At the HSE level, the (010) surface plane of monoclinic CdMg2O4Zn (Cm) (5.0 Å film) shows a computed smallest direct gap of 3.221 eV.
According to r²SCAN, tin replacing germanium (SnGe) in orthorhombic GeSi5 (Amm2) (1 in 12) has a lattice constant a of 6.388 Å, a lattice constant b of 3.869 Å, a lattice constant c of 20.07 Å, a mean distance from the doped site to its 4 nearest neighbours of 2.542 Å and a change in volume per atom of 0.611 %.
At the r2SCAN+rVV10 level, the (11-20) surface plane of rhombohedral AuNi2Sn4 (R-3m) (8.4 Å film) shows a work function of 4.67 eV.
According to r²SCAN, molybdenum replacing zirconium (MoZr) in hexagonal Cu5Zr (P6/mmm) (1 in 6) has a density of states within about 0.4 eV of the Fermi level of 0.661 states/eV per atom.
At the mBEEF level, the (11-20) surface plane of rhombohedral CaLaPTe (R3m) (10.8 Å film) (remark: doubtful: it includes the strain energy of another functional's geometry) shows a surface energy of 0.88 J/m².
According to HSE06+D3, an atomically thin sheet of triclinic ordered SnS1.5Se0.5 (P-1) (2 layers) has an electron affinity of 5.06 eV.
According to TM, cadmium replacing gold (CdAu) in rhombohedral As2Au3K3 (R-3m) (1 in 12) (remark: doubtful: it includes the strain energy of another functional's geometry) has a substitution energy of 0.67 eV.
At the GGA-PBEsol level, the (110) surface plane of tetragonal AsLa2Te (P4/mmm) (9.4 Å film) (remark: doubtful) shows a work function of 3.07 eV.
According to HISS, the (10-10) surface plane of rhombohedral magnesium cyanamide (R-3m) (4.7 Å film) has an ionization energy of 4.78 eV.
At the HSE level, the (100) surface of Pb4Se3Te (Imm2) (12.4 Å film) shows an ionization energy of 4.58 eV.
According to PET-OMat-S (machine-learned potential), HfTiZr8In2 (C2/m) has a formation energy of -0.11 eV per atom.
At the HSE level, monoclinic strontium arsenide (C2/m) shows a computed widest gap near the Fermi level of 0.699 eV and a computed gap between filled and empty levels of 0.699 eV.
At the HSE level, the (11-20) surface of TaNbW4 (P-3m1) (6.8 Å film) shows a work function of 4.82 eV.
According to TM, arsenic replacing selenium (AsSe) (site 2 of 3) in orthorhombic SSe5Zn6 (Pmm2) (1 in 10) (remark: doubtful: it includes the strain energy of another functional's geometry) has a substitution energy of 2.04 eV.
According to GGA-PBEsol, Zr substituting for Ti (11-fold site) in Ti2Si3 (Fmmm) (1 in 12) has a density of states within about 0.4 eV of the Fermi level of 0.341 states/eV per atom.
At the SevenNet-0 (machine-learned potential) level, tetragonal As2Pd7Sb2Zn (I4/mmm) shows a lowest optical phonon at the zone centre (negative if imaginary) of -25.88 cm⁻¹.
According to HSEsol, the (11-20) surface of In2GaP2As (P-3m1) (9.5 Å film) has a work function of 5.13 eV.
At the GAM level, a neutral zinc-on-silver antisite defect (ZnAg) in rhombohedral AgBaZn2 (R3m) (32-atom cell) shows a density of states within about 0.4 eV of the Fermi level of 0.613 states/eV per atom.
According to PET-OMat-S (machine-learned potential), cubic ordered LaIn0.5Ga0.5 (Fm-3m) (remark: without LO-TO splitting) has a highest zone-center phonon of 116 cm⁻¹.
According to SevenNet-0 (machine-learned potential), the (10-10) surface plane of trigonal AgIr2Mg6 (P-3m1) (7.9 Å film) has a surface energy of 1.08 J/m².
At the r2SCAN+SOC level, niobium replacing titanium (NbTi) (site 2 of 2) in tetragonal Al5MoTi2 (P4/mmm) (1 in 8) shows a density of states within about 0.4 eV of the Fermi level of 0.602 states/eV per atom.
At the MACE-MPA-0+D3(BJ) (machine-learned potential) level, a sheet of Sn2ZnO3 (Pmn21) (2 layers) shows a cleavage energy of 0.37 J/m².
At the HSE level, the (110) surface plane of tetragonal Al4Rh5Zr (P4/mmm) (8.4 Å film) shows a computed band gap of 0.00 eV.
According to TM, a neutral yttrium-on-indium antisite defect (YIn) in tetragonal In2Pd9Y (P4/mmm) (24-atom cell, from the pure elements) (remark: doubtful: it includes the strain energy of another functional's geometry) has a formation energy of -1.34 eV.